At the rev-vdW-DF2 level, one K atom on free-standing monolayer 1H-TaS2 with O in place of one S of the upper face (at the transition state for passing through) shows a shortest K-S distance of 2.72 angstrom and a deformation energy of the sheet of 4.94 eV.